DFT results

In7Sn2 (P-31m), -0.8% biaxial strain in the (11-20) plane | OFR2 | strain energy Es 0.600 meV per atom | average in-plane stress (tensile positive) -0.570 GPa
AlGaSnI6 (R3, No. 146), +0.5% uniaxial strain along [1-100] | r2SCAN+D3(BJ) | strain energy Es 0.056 meV per atom | σ_uniaxial (tensile > 0) 0.089 GPa
CsRb2MgBr5 (Immm), +0.75% biaxial strain in the (100) plane | r2SCAN+D3(BJ) | strain energy Es 0.514 meV per atom | average in-plane stress (tensile positive) 0.294 GPa
Ag2SnGeBr6 (R3), -4.5% uniaxial strain along [0001], other dimensions held | r2SCAN+SOC | strain energy Es 2.991 meV per atom | σ_uniaxial (tensile > 0) -0.678 GPa
ordered W0.5Mo0.5Pt2 (P4/mmm, No. 123), +1.6% uniaxial strain along [001] | TPSS (remark: doubtful) | strain energy Es 3.726 meV per atom
ordered MgBr0.5I1.5 (Pm, No. 6), +3% uniaxial strain along [010], other dimensions held | r2SCAN+rVV10 | strain energy Es 4.320 meV per atom | σ_uniaxial (tensile > 0) 1.416 GPa
Sr2Ca2SbBiO (I4mm, No. 107), +2% uniaxial strain along [001], other dimensions held | BLYP | strain energy Es 1.968 meV per atom | σ_uniaxial (tensile > 0) 1.068 GPa
YSc2In2N5 (Cm, No. 8), +4.5% biaxial strain in the (001) plane | MACE-MPA-0 (machine-learned potential) | strain energy Es 45.12 meV per atom | average in-plane stress (tensile positive) 10.71 GPa
CdZn2HgSeTe3 (Cm), +1% biaxial strain in the (001) plane | Stillinger-Weber (force field) | strain energy Es 1.249 meV per atom | average in-plane stress (tensile positive) 0.682 GPa
CuSn4 (Ccce, No. 68), +2% uniaxial strain along [010] | PET-MAD-S 1.6 (machine-learned potential) (remark: doubtful) | strain energy Es 2.330 meV per atom | σ_uniaxial (tensile > 0) 1.497 GPa
Heusler ScCo2Sn, +1.5% biaxial strain in the (001) plane | HSE (remark: doubtful) | strain energy Es 3.772 meV per atom | average in-plane stress (tensile positive) 2.344 GPa
ordered In0.4Ga0.6P0.8Sb0.2 (R3m, No. 160), +1.6% biaxial strain in the (0001) plane | GGA-PBEsol | strain energy Es 5.346 meV per atom | average in-plane stress (tensile positive) 2.190 GPa
Ga4AlAs3Sb2 (R3m), -2.4% biaxial strain in the (10-10) plane | GGA-PBEsol | strain energy Es 10.70 meV per atom | average in-plane stress (tensile positive) -3.041 GPa
AlBiO3 (C2/m, No. 12), +2% biaxial strain in the (001) plane | GGA-PBEsol | strain energy Es 5.098 meV per atom | average in-plane stress (tensile positive) 3.396 GPa
Sr3Sc2O6 (I4/mmm, No. 139), +2.4% biaxial strain in the (001) plane, other dimensions held | rigid-ion Morse (force field) | strain energy Es 15.98 meV per atom | average in-plane stress (tensile positive) 6.421 GPa
zinc-blende ZnS (F-43m), -2% biaxial strain in the (110) plane | PET-MAD-S 1.6 (machine-learned potential) | strain energy Es 7.120 meV per atom | average in-plane stress (tensile positive) -2.947 GPa
ZnGaAlS2O2 (C2, No. 5), +2% biaxial strain in the (001) plane, other dimensions held | MACE-MPA-0 (machine-learned potential) | strain energy Es 6.572 meV per atom | average in-plane stress (tensile positive) 2.918 GPa
MgHg6Te7 (R3m, No. 160), +0.8% uniaxial strain along [0001] | r²SCAN | strain energy Es 0.343 meV per atom | σ_uniaxial (tensile > 0) 0.399 GPa
Ge2SeTe (R3m), +3% biaxial strain in the (0001) plane, other dimensions held | r2SCAN+rVV10 | strain energy Es 14.61 meV per atom | average in-plane stress (tensile positive) 2.826 GPa
TiO2 (Pna2_1, No. 33), +2% uniaxial strain along [010] | Buckingham (force field) | strain energy Es 0.492 meV per atom | σ_uniaxial (tensile > 0) 0.316 GPa
In5GaAs3PSb2 (P1, No. 1), +2.4% biaxial strain in the (010) plane, other dimensions held | GGA-PBEsol | strain energy Es 11.43 meV per atom | average in-plane stress (tensile positive) 2.531 GPa
K2NiF4-type Ca2SiO4 (I4/mmm), -1% biaxial strain in the (100) plane | r2SCAN+D4 | strain energy Es 2.357 meV per atom | average in-plane stress (tensile positive) -3.660 GPa
CsNa2BiBr6 (R3, No. 146), +1.2% biaxial strain in the (0001) plane | WC | strain energy Es 0.655 meV per atom | average in-plane stress (tensile positive) 0.239 GPa
VPt (P4/mmm, No. 123), +2% biaxial strain in the (001) plane, other dimensions held | MEAM (force field) | strain energy Es 29.37 meV per atom | average in-plane stress (tensile positive) 17.17 GPa
NbAs2 (C2/m, No. 12), -1.5% biaxial strain in the (100) plane | GGA-PBEsol | strain energy Es 6.706 meV per atom | average in-plane stress (tensile positive) -4.114 GPa
ordered Cs0.5K0.5NaTe (P4mm, No. 99), -1.2% biaxial strain in the (110) plane | mBEEF | strain energy Es 1.315 meV per atom | average in-plane stress (tensile positive) -0.292 GPa
SnSi5C6 (P3m1, No. 156), -1.6% biaxial strain in the (0001) plane | r²SCAN | strain energy Es 10.23 meV per atom | average in-plane stress (tensile positive) -9.279 GPa
Ba2TlTaO6 (Fm-3m, No. 225), +0.8% uniaxial strain along [001] | PET-OMat-S (machine-learned potential) | strain energy Es 0.462 meV per atom | σ_uniaxial (tensile > 0) 1.161 GPa
3C-SiC, +1.5% biaxial strain in the (110) plane, other dimensions held | GFN1-xTB (tight binding) | strain energy Es 7.869 meV per atom | average in-plane stress (tensile positive) 7.223 GPa
ceria (CeO2) (Fm-3m), -2.4% biaxial strain in the (001) plane | optB88-vdW | strain energy Es 16.80 meV per atom | average in-plane stress (tensile positive) -8.380 GPa
Li2PtO3 (C2/m), +2.25% uniaxial strain along [100], other dimensions held | PET-OMAD-S (machine-learned potential) | strain energy Es 2.940 meV per atom | σ_uniaxial (tensile > 0) 4.541 GPa
Ga2SiSe (I-42d), +0.5% biaxial strain in the (100) plane | GGA-PBEsol | strain energy Es 0.325 meV per atom | average in-plane stress (tensile positive) 0.450 GPa